Calculated properties

crystal & symmetry & functional & remark & heat of formation [eV per atom] \\
\hline
Tl3AgH4 & No. 44 & PET-MAD-S 1.6 (machine-learned potential) & doubtful: it relaxed to a cell whose proportions differ from the given one's by over 8% & 0.29 \\
Hf2Zr2CN & Cmmm & r²SCAN & - & -1.07 \\
Ta2Ni2GeSi & No. 26 & HSE & doubtful: it includes the strain energy of another functional's geometry & -0.63 \\
TiPt2S5Se & No. 156 & r²SCAN+D3(BJ)-ATM & - & -0.83 \\
Sc4GeBiTe2 & No. 10 & BEEF-vdW & - & -0.92 \\
Mn2Hf2ZrS8 & No. 5 & HSE & - & -1.53 \\
Ni3CuAl2 & No. 123 & r²SCAN & - & -0.46 \\
MgPb2SSe2 & Imm2 & GGA-PBEsol & - & -0.76 \\
HfSnSSe3 & Pm & MS-B86bl & doubtful: it includes the strain energy of another functional's geometry & -0.79 \\
KZnP & No. 194 & MACE-MPA-0 (machine-learned potential) & - & -0.45 \\
HfFeGe & No. 139 & r²SCAN+rVV10 & doubtful: it includes the strain energy of another functional's geometry & -0.56 \\
Mg2PdAu8 & No. 12 & r²SCAN & - & -0.34 \\